{"formula": "trigonal CoNi₂Si₆ (cobalt nickel silicide)", "sg": "P-3m1, trigonal", "case": "(0001) in-plane biaxial strain of +1%, no out-of-plane cell relaxation", "xc": "PBE", "electronic density of states near the Fermi level (within about 0.2 eV) [states/eV per atom]": 0.210, "E(ε) − E(0) [meV atom⁻¹]": 2.997, "⟨σ_∥⟩ (tension positive) [GPa]": 3.601}